AsRh$_{4}$Zn$_{3}$ (Im-3m) by r2SCAN+rVV10 => shear modulus 88 GPa, Young's modulus 231 GPa